SrCa3Ge2 (Pmc21), N on Ge's site, site 2b at 0.5 0.15 0.28, in the growth that favours it most
functional: r2SCAN with HSE06 band edges
formation energy with Fermi level in mid gap: 1.38 eV